Calculated properties

## wurtzite aluminium nitride, Ag_i diffusion, q = +1
r²SCAN results
remark: this method missed its lab check
(0 0 1) in-plane migration barrier: 0.91 eV

## triclinic Ge4SeS3 in No. 2, vacancy-mediated Ge self-diffusion, ion charge: 2, path: the easiest
HSE06 on a learned potential's paths results
activation barrier for hopping: 0.73 eV

## β-gallium sesquioxide, C_i diffusion, q = +4
RPA+ on HSE06's orbitals results
remark: this method missed its lab check
migration barrier along [0 1 0]: 1.45 eV

## θ-aluminum(III) oxide, Ni_i diffusion, q = +2, unpaired electrons: 2
r²SCAN results
migration barrier along [0 1 0]: 0.58 eV
two-dimensional migration barrier ΔEm in the (2 0 -1) plane (upper limit): 1.15 eV
activation barrier for 3D migration (upper bound): 1.39 eV

## wurtzite gallium mononitride, B_i diffusion, q = +3
RPA+ on HSE06's orbitals results
remark: this method missed its lab check
(0 0 1) in-plane migration barrier: 1.29 eV

## rutile titanium(IV) oxide, Pd_i diffusion, q = +2
r²SCAN results
migration barrier along [0 0 1]: 0.85 eV
activation barrier for 3D migration (upper bound): 1.38 eV

## bixbyite diindium trioxide, Ag_i diffusion, q = +1
HSE results
remark: this method missed its lab check
E_mig for diffusion in three dimensions: 1.19 eV

## HfSiO4, N migration by the interstitial mechanism, zircon-type, charge -3
RPA+ on r2SCAN's orbitals results
remark: this method missed its lab check
migration barrier along [0 1 0]: 1.56 eV

## Zn2(TeO3)Br2 in Pccn, Br migration by the vacancy mechanism, charge: -1, path: the easiest
HSE06 on a learned potential's paths results
activation barrier for hopping: 0.68 eV

## 3C-carborundum, F_i diffusion, q = -1
RPA+ on HSE06's orbitals results
remark: At the lowest form or the saddle a carrier is only weakly bound, and spreads over much of the supercell; At the highest saddle the closed shell isn't the lowest electronic state; r2SCAN's value in the smaller cell, where this and the later corrections are taken, differs from the larger cell's by 0.34 eV; HSE06's gap at that k-point is only 0.24 eV in one structure, and the RPA is unsure at small gaps; HSE06's own value at that k-point differs by 0.45 eV from that with the cell's usual sampling, so the defect's levels disperse or its state differs; The program warned of excitonic_instability and gap_may_close; this method missed its lab check
E_mig for diffusion in three dimensions: 2.93 eV

## orthorhombic Sr2Pd2Al in No. 43, vacancy-mediated Sr self-diffusion, path: the easiest
r2SCAN on a learned potential's paths results
activation barrier for hopping: 0.48 eV

## GeO2 in P42/mnm, Na migration by the interstitial mechanism, rutile, charge +1
HSE results
migration barrier along [0 0 1]: 0.21 eV

## zinc-blende aluminium arsenide, Fe_i diffusion, q = 0, unpaired electrons: 2
HSE results
E_mig for diffusion in three dimensions: 0.65 eV

## β-trisilicon tetranitride, Ca_i diffusion, q = +2
HSE results
remark: this method missed its lab check
migration barrier along [0 0 1]: 0.15 eV

## diamond-cubic carbon, Sb_i diffusion, q = +1, unpaired electrons: 2
HSE results
remark: The final single points moved r2SCAN's barrier by +0.16 eV, so it depends on the k-points, or on which electronic state a run finds; If the spin changes on the way, to 0 unpaired electrons, the barrier in r2SCAN could be as low as 5.20 eV; If the spin changes on the way, to 0 unpaired electrons, the barrier in HSE06 could be as low as 5.27 eV; In earlier runs, with structures that HSE06 relaxed itself, its barrier was 6.43 eV, so r2SCAN's may not suit this or the later methods
E_mig for diffusion in three dimensions: 6.59 eV

## wurtzite beryllium monoxide, diffusion of the Cl_O-V_O complex, q = +3
r²SCAN results
remark: The guest and the vacancy have formal charges of one sign, so they may repel, and be kept together only by the definition
energy barrier for migration within the (0 0 1) plane: 2.44 eV
highest TS energy among impurity hops: 1.29 eV
activation barrier for 3D migration (upper bound): 2.69 eV

## gahnite (zinc aluminate), vacancy-mediated O self-diffusion, ion charge: -2, path: the easiest
r2SCAN on a learned potential's paths results
activation barrier for hopping: 1.44 eV

## tetragonal Nb4CrSi3 in No. 140, vacancy-mediated Si self-diffusion, path: the easiest
r2SCAN on a learned potential's paths results
activation barrier for hopping: 1.39 eV

## T′-phase lanthanum copper oxide, vacancy-mediated O self-diffusion, ion charge: -2, path: the easiest
r2SCAN on a learned potential's paths results
activation barrier for hopping: 0.79 eV

## wurtz-stannite Ag2CdGeS4, vacancy-mediated Ag self-diffusion, ion charge: 1, path: the easiest
HSE06 on a learned potential's paths results
activation barrier for hopping: 0.58 eV

## Au in Fm-3m, W migration by the vacancy mechanism, fcc, on Au's site, paired with a vacancy of Au
r²SCAN results
barrier to long-range migration in three dimensions: 1.47 eV
highest TS energy among impurity hops: 1.47 eV
activation energy for diffusion: 1.82 eV
vacancy formation energy (Evf): 0.46 eV
impurity-vacancy binding energy (positive for attraction): 0.11 eV

## zinc-blende ZnSe, Ga_i diffusion, q = +3
RPA+ on r2SCAN's orbitals results
remark: this method missed its lab check
E_mig for diffusion in three dimensions: 2.00 eV

## Y2O3 in Ia-3, Pd migration by the interstitial mechanism, bixbyite, charge 0
r²SCAN results
barrier to long-range migration in three dimensions: 0.41 eV

## cubic Cd8Te7Se in No. 216, Cd_i diffusion, ion charge: 2, path: the easiest
HSE06 on a learned potential's paths results
activation barrier for hopping: 0.54 eV

## rhombohedral yttrium oxide fluoride, Na_i diffusion, q = +1
RPA+ on r2SCAN's orbitals results
remark: this method missed its lab check
(0 0 1) in-plane migration barrier: 3.41 eV

## tetragonal caesium uranate in No. 139, vacancy-mediated O self-diffusion, ion charge: -2, path: the easiest
r2SCAN on a learned potential's paths results
activation barrier for hopping: 0.76 eV

## zinc-blende gallium monoarsenide, Pt_i diffusion, q = 0
r²SCAN results
barrier to long-range migration in three dimensions: 0.56 eV

## BaCu2O2 in I41/amd, Cu migration by the vacancy mechanism, charge: 1, path: the easiest
r2SCAN on a learned potential's paths results
activation barrier for hopping: 0.95 eV

## rock-salt titanium(IV) carbide, diffusion of the B_C-V_C complex
r²SCAN results
barrier to long-range migration in three dimensions: 2.35 eV
highest TS energy among impurity hops: 2.32 eV

## SrTiO3, Sr migration by the vacancy mechanism, tetragonal, charge -2
RPA+ on r2SCAN's orbitals results
remark: In 80 sites r2SCAN's value is 4.28 eV, so it may not be converged with the cell's size; not checked against measurements
2NN hop barrier (d = 3.91 Å): 4.17 eV

## La2O3 in P-3m1, Mn migration by the interstitial mechanism, hexagonal, charge +2, unpaired electrons: 5
r²SCAN results
remark: The lowest form's or the saddle's largest moves, in the smaller cell and then in HSE06, add up to over 0.8 Å, so HSE06's value is less sure
energy barrier for migration within the (0 0 1) plane: 0.60 eV
activation barrier for 3D migration (upper bound): 2.09 eV

## orthorhombic magnesium orthovanadate in No. 64, vacancy-mediated Mg self-diffusion, ion charge: 2, path: the easiest
HSE06 on a learned potential's paths results
activation barrier for hopping: 1.05 eV